Task: estimate the r²SCAN result for a neutral Hf-site vacancy in hafnium rhenium silicide HfReSi (space group P31m) (27-atom cell, from the pure elements).
Answer: energy of formation 5.49 eV

Q: What does PET-OMAD-S (machine-learned potential) give for a neutral Mo vacancy in WMoSeTe3 (space group P3m1) (24-atom cell, from the pure elements) (remark: doubtful: it includes the strain energy of another functional's geometry)?
A: The energy of formation is 3.26 eV.